Q: What does r2SCAN give for Bi2YSbO8 in Cmmm, no. 65?
A: The calculated E_gap is 0.00 eV.

Q: What does r2SCAN+rVV10 shifted to the HSE06 gap give for C24H24B2O6 in P-1, no. 2?
A: The refractive index at 589 nm at 46° to the c axis is 1.54, the refractive index for 589 nm light polarised at an angle of 28° to the a-axis is 1.84 and the refractive index at 589 nm in a direction 36° from the b axis is 2.12.

Task: estimate the r2SCAN result for AgLa4LiO8 in Cmmm, no. 65.
Answer: ΔE_hull 0.0 meV per atom, cohesive energy per atom 6.00 eV/atom and calculated density 6.43 g cm⁻³

Task: estimate the r2SCAN result for Cr2DySi2 in I4/mmm, no. 139.
Answer: elastic constant C11 159 GPa, elastic constant C12 79.1 GPa, elastic constant C13 57.4 GPa, elastic constant C33 223 GPa, elastic constant C44 90.0 GPa and elastic constant C66 75.1 GPa

Task: estimate the r2SCAN+rVV10 result for Ba6AgBi2I3 in C2/m.
Answer: barium 5p occupation number per atom 6.0, Ba 5p-band center vs. EF (occupied states) -14.76 eV, silver 4d occupation number per atom 9.9, Ag 4d-band center vs. EF (occupied states) -5.09 eV, bismuth 6s occupation number per atom 1.8 and Bi 6s-band center vs. EF (occupied states) -10.31 eV

Q: What does r2SCAN give for MoRh3Pt12 in P4/mmm?
A: The unsigned on-site spin magnetic moment (Mo, w/ SOC) is 0.33 Bohr magnetons, the unsigned on-site spin magnetic moment (Rh, w/ SOC) is 0.06 Bohr magnetons, the unsigned on-site spin magnetic moment (Pt, w/ SOC) is 0.02 Bohr magnetons and the net spin magnetic moment including spin–orbit interaction is 0.02 μB per formula unit.

Task: estimate the r2SCAN+rVV10 result for CdBF4Br in C2/m, no. 12.
Answer: CBM effective mass 0.58 m₀

Task: estimate the r2SCAN+rVV10 result for NpLa2Rb2S6 in C2/m, no. 12.
Answer: cell volume per atom 31.9 Å3/atom

Task: estimate the r2SCAN+rVV10 result for BiCa2KCl8 in P2/m, no. 10.
Answer: mean atoms-in-molecules (AIM) basin volume for K 19.9 Å^3, mean atoms-in-molecules (AIM) basin volume for Ca 13.6 Å^3, mean atoms-in-molecules (AIM) basin volume for Bi 20.3 Å^3 and mean atoms-in-molecules (AIM) basin volume for Cl 34.8 Å^3

Task: estimate the r2SCAN result for SrMg2Si in P4/nmm.
Answer: 450 nm reflectance 57 %, 550 nm reflectance 55 %, 633 nm reflectance 47 % and 650 nm reflectance 46 %

Q: What does r2SCAN give for In4Ni2La5 in Pbam, no. 55?
A: The DOS at the Fermi level is 0.70 per eV per atom.

Task: estimate the r2SCAN result for Ni4CoV3 in I4/mmm, no. 139.
Answer: nearest-neighbour spacing d(Ni–Ni) 2.47 angstrom, closest V–Co contact distance 2.47 angstrom and nearest-neighbour spacing d(V–V) 2.47 angstrom